{"formula": "Sr8Mg", "sg": "I4/mmm", "xc": "r2SCAN", "width of hyperbolic range [eV]": 0.00, "mean interband ε2 from 800 to 2500 nm": 25}
{"formula": "orthorhombic Nb2B3 (niobium boride)", "sg": "Cmcm, #63", "xc": "r2SCAN", "plasma frequency [eV]": 5.55, "rms Fermi velocity [×10⁵ m/s]": 6.61, "resistivity times mean free path [×10⁻¹⁶ Ω m²]": 11.1, "lowest plasma frequency [eV]": 4.71, "highest plasma frequency [eV]": 6.29, "resistivity times mean free path along best axis [×10⁻¹⁶ Ω m²]": 8.81}